First-principles data

Q: What does r²SCAN+rVV10 give for the W/o-HfO₂/W stack in short circuit ((001)-oriented Pca2_1 film, (110)-oriented metal) (8 cation planes thick, bcc W strained to fit the film, abrupt single-domain model, polarization counted from cubic fluorite, with 1 O removed for each outermost cation at its top interface) (remark: not checked against measurements)?
A: The difference in average electron barrier height of the two interfaces (polarization up minus down) is -0.89 eV, the energy per unit area for upward polarization relative to downward is 0.59 J/m^2 and the bias VTE on the top electrode for degenerate ±P states (linear approximation) is -0.56 V.

Task: estimate the LDA on r²SCAN+rVV10 geometries result for a shorted Hf₀.₅Zr₀.₅O₂-based FeCAP (Pca21 phase, (111) orientation) with Ir(111) electrodes (6 cation planes thick, ordered alloy, fcc Ir strained to fit the film, abrupt single-domain model, polarization counted from cubic fluorite, with 1/2 F added for each outermost cation at its top interface) (remark: not checked against measurements).
Answer: difference in average electron barrier height of the two interfaces (polarization up minus down) 0.00 eV and energy per unit area for upward polarization relative to downward -0.51 J/m^2

Q: What does r²SCAN+rVV10 give for a shorted capacitor of wurtzite Al0.67Sc0.33N (0001) between Ru(0001) electrodes (8 cation planes thick, ordered alloy with zigzag chains of the rarer cation, hcp Ru strained to fit the film, abrupt single-domain model, with 1/3 N removed for each outermost cation at its top interface) (remark: not checked against measurements)?
A: The difference in average electron barrier height of the two interfaces (polarization up minus down) is -0.43 eV, the energy per unit area for upward polarization relative to downward is 0.51 J/m^2 and the bias VTE on the top electrode for degenerate ±P states (linear approximation) is -0.24 V.

Q: What does LDA on r²SCAN+rVV10 geometries give for a short-circuited RuO₂(100)/Hf₀.₅Zr₀.₅O₂(001)/RuO₂(100) capacitor with a polar Pca2_1 film and O-terminated electrodes (8 cation planes thick, ordered alloy, rutile RuO2 strained to fit the film, abrupt single-domain model, polarization counted from cubic fluorite, with 1/2 O added for each outermost cation at its top interface) (remark: not checked against measurements; sensitive to spin)?
A: The difference in average electron barrier height of the two interfaces (polarization up minus down) is 0.62 eV.

Q: What does LDA on r²SCAN+rVV10 geometries give for the Mo/o-HfO₂/Mo stack in short circuit ((001)-oriented Pca2_1 film, (110)-oriented metal) (8 cation planes thick, bcc Mo strained to fit the film, abrupt single-domain model, polarization counted from cubic fluorite, with 1/2 O added and 1/2 H added for each outermost cation at its top interface) (remark: not checked against measurements)?
A: The difference in average electron barrier height of the two interfaces (polarization up minus down) is -0.31 eV and the energy per unit area for upward polarization relative to downward is -0.10 J/m^2.

Q: What does TASK on r²SCAN+rVV10 geometries give for a shorted capacitor of polar (Pca21) HfO2 (001) between Ti-ended TiN(111) electrodes (8 cation planes thick, rock-salt TiN strained to fit the film, abrupt single-domain model, polarization counted from cubic fluorite, with 1/2 O removed for each outermost cation at its top interface) (remark: not checked against measurements; electrons in the film probably pin an interface's barrier)?
A: The difference in average electron barrier height of the two interfaces (polarization up minus down) is -0.77 eV.

Task: estimate the LDA on r²SCAN+rVV10 geometries result for the Ru/o-ZrO₂/Ru stack in short circuit ((111)-oriented Pca2_1 film, (0001)-oriented metal) (6 cation planes thick, hcp Ru strained to fit the film, abrupt single-domain model, polarization counted from cubic fluorite, with 1/2 O removed and 1/2 N added for each outermost cation at its top interface) (remark: not checked against measurements).
Answer: difference in average electron barrier height of the two interfaces (polarization up minus down) -0.16 eV and energy per unit area for upward polarization relative to downward -0.26 J/m^2

Task: estimate the r²SCAN+rVV10 result for a shorted capacitor of wurtzite Al0.67Sc0.33N (0001) between Ti-ended TiN(111) electrodes (8 cation planes thick, ordered alloy with zigzag chains of the rarer cation, rock-salt TiN strained to fit the film, single domain, with Al in place of the metal of the electrode's first plane at its top interface) (remark: not checked against measurements; the electrode is strained by up to 5.6%; an interface reacted).
Answer: difference in average electron barrier height of the two interfaces (polarization up minus down) 0.01 eV, energy per unit area for upward polarization relative to downward -1.12 J/m^2 and bias VTE on the top electrode for degenerate ±P states (linear approximation) 0.49 V

Task: estimate the RPBE on r²SCAN+rVV10 geometries result for a shorted capacitor of polar (Pca21) Hf0.5Zr0.5O2 (001) between W(110) electrodes (8 cation planes thick, ordered alloy, bcc W strained to fit the film, abrupt single-domain model, polarization counted from cubic fluorite, with Sr in place of all the outermost cations and 1 O removed for each outermost cation at its top interface) (remark: not checked against measurements).
Answer: difference in average electron barrier height of the two interfaces (polarization up minus down) 0.65 eV

Task: estimate the PBEsol on r²SCAN+rVV10 geometries result for a metal-ferroelectric-metal stack of (001)-oriented P4mm PbZr₀.₅Ti₀.₅O₃ and Ir(001) electrodes at zero bias (16 cation planes thick, ending in (Zr,Ti)O2 below and PbO above, ordered alloy, fcc Ir strained to fit the film, abrupt single-domain model) (remark: not checked against measurements; a band edge is near the Fermi level in r2SCAN+rVV10, so carriers may spill into the film).
Answer: difference in average electron barrier height of the two interfaces (polarization up minus down) 0.40 eV

Q: What does TASK on r²SCAN+rVV10 geometries give for a shorted capacitor of polar (Pca21) Hf0.5Zr0.5O2 (001) on Ti-ended TiN(111) and under Al(111) (8 cation planes thick, ordered alloy, rock-salt TiN and fcc Al strained to fit the film, abrupt single-domain model, polarization counted from cubic fluorite) (remark: not checked against measurements; the top electrode is strained by up to 6.9%; an electrode reconstructed)?
A: The difference in average electron barrier height of the two interfaces (polarization up minus down) is 0.68 eV.

Q: What does TASK on r²SCAN+rVV10 geometries give for the W/o-ZrO₂/W stack in short circuit ((001)-oriented Pca2_1 film, (110)-oriented metal) (8 cation planes thick, bcc W strained to fit the film, abrupt single-domain model, polarization counted from cubic fluorite, with 1 O added for each outermost cation at its top interface) (remark: not checked against measurements)?
A: The difference in average electron barrier height of the two interfaces (polarization up minus down) is -0.61 eV.

Task: estimate the LDA on r²SCAN+rVV10 geometries result for a short-circuited IrO₂(100)/Hf₀.₅Zr₀.₅O₂(001)/IrO₂(100) capacitor with a polar Pca2_1 film and O-terminated electrodes (8 cation planes thick, ordered alloy, rutile IrO2 strained to fit the film, abrupt single-domain model, polarization counted from cubic fluorite, with 1/2 O removed for each outermost cation at its top interface) (remark: not checked against measurements; an electrode reconstructed).
Answer: difference in average electron barrier height of the two interfaces (polarization up minus down) 0.71 eV and energy per unit area for upward polarization relative to downward 0.17 J/m^2

Task: estimate the LDA on r²SCAN+rVV10 geometries result for a shorted capacitor of polar (Pca21) Hf0.5Zr0.5O2 (001) between Ti-ended TiN(111) electrodes (8 cation planes thick, ordered alloy, rock-salt TiN strained to fit the film, abrupt single-domain model, polarization counted from cubic fluorite, with Nb in place of the metal of the electrode's first plane at its top interface) (remark: not checked against measurements).
Answer: difference in average electron barrier height of the two interfaces (polarization up minus down) 0.61 eV and energy per unit area for upward polarization relative to downward -0.23 J/m^2

Q: What does RPBE on r²SCAN+rVV10 geometries give for a RuAl/Hf₀.₅Zr₀.₅O₂/RuAl capacitor (polar Pca2_1 (001) film, (110) electrodes, short-circuited) (8 cation planes thick, ordered alloy, CsCl-type RuAl strained to fit the film, abrupt single-domain model, polarization counted from cubic fluorite, with 1/2 O added for each outermost cation at its top interface) (remark: not checked against measurements)?
A: The difference in average electron barrier height of the two interfaces (polarization up minus down) is -0.03 eV and the energy per unit area for upward polarization relative to downward is -0.30 J/m^2.

Task: estimate the LDA on r²SCAN+rVV10 geometries result for the Ru/o-Hf₀.₅Zr₀.₅O₂/Ru stack in short circuit ((111)-oriented Pca2_1 film, (0001)-oriented metal) (6 cation planes thick, ordered alloy, hcp Ru strained to fit the film, abrupt single-domain model, polarization counted from cubic fluorite, with W in place of the metal of the electrode's first plane at its top interface) (remark: not checked against measurements).
Answer: difference in average electron barrier height of the two interfaces (polarization up minus down) -0.26 eV and energy per unit area for upward polarization relative to downward 0.03 J/m^2